First-principles data

Compound & System & Functional & Remark & Position of the 0/-1 level above the valence-band top of orthorhombic HfO$_{2}$ [eV] & Position of the -1/-2 level above the valence-band top of orthorhombic HfO$_{2}$ [eV] \\
\hline
interstitial O near the interface of orthorhombic HfO2(100) on amorphous SiO2 & 6.2 Å into the amorphous SiO2 from interface 2, bonded to 2 Si at charge 0, bonded to 2 Si at charge -2 & DFT-r2SCAN & one site in one model; a metastable level in HSE06; the defect moves or rebonds away from this site; its depth differs with its charge; the same calculation in HSE06 missed its lab check & 2.20 & 1.76 \\